{"formula": "gaseous CrBr3", "xc": "PBE0-D3(BJ)", "energy of the broken-symmetry doublet relative to the quartet [kJ mol⁻¹]": 85.7}
{"formula": "wurtzite ZnO with Mg on 50% of the cation sites", "case": "(0001) film at -2% biaxial strain, one quasi-random Zn24Mg24O48 cell", "xc": "DFT-PBEsol", "remark": "the same calculation in HSE06 missed its lab check", "calculated bandgap energy (counting any defect levels) [eV]": 1.84}
{"formula": "the reaction CHCCC* → CCCC* + H* on Ru(10-15)", "xc": "harmonic transition-state theory on RPBE//rev-vdW-DF2", "log10 of the rate constant of the forward reaction in s⁻¹ at 200 °C": 5.7, "log10 of the rate constant of the forward reaction in s⁻¹ at 300 °C": 7.0, "log10 of the rate constant of the forward reaction in s⁻¹ at 400 °C": 7.8, "log10 of the reverse rate coefficient in s⁻¹ per surface site at 300 °C, for unit coverages of the reacting species": 6.2}
{"formula": "amorphous InGaZnO4 generated with a cooling rate of 270 K/ps", "case": "O atom (bonded to 2 In, 1 Ga and 1 Zn; 3.15 Å from the defect) at an O vacancy holding two H (charge +2; as one H on metal and a hydroxyl; the missing O was bonded to 2 In and 1 Ga; nearest metals Ga at 1.8 Å, In at 2.4 Å, Zn at 2.9 Å, In at 3.0 Å and In at 3.7 Å)", "xc": "LAK on r²SCAN geometries", "remark": "such values missed their lab check; a learned potential made the glass; the sign means little, as η is near 1", "C_Q(¹⁷O) [MHz]": -2.13}